DFT results

Compound & Space group & Theory & Result \\
\hline
CuNiLaGe2 & I-4m2 & phonons alone in PBEsol, at 300 K & electron λ_mfp(300 K) 8.3 nm \\
RuLaGeH & P4/nmm & PBEsol & ρ(300 K) 50 μΩ-cm \\
BiBF6 & P-1 & r2SCAN+rVV10 & E_f -2.9 eV/atom \\
NbO2F & Cc & r2SCAN & E_f -3.0 eV/atom \\